First-principles data

trigonal V2Al4O9 (space group P-3c1, No. 165), (0001) surface, Al termination above 3 O and Al, from the bulk band edges / HSE06 / electron affinity 2.98 eV
monoclinic Ga7ScN8 (space group Cm, No. 8), Ga_i / r²SCAN with HSE06 band edges (remark: further charges may be stable) / emission width at 300 K (hole capture at charge +1) 0.58 eV